DFT results

* AlInGa2O6 (R3): DFT (PBEsol) electron effective mass 0.25 m_e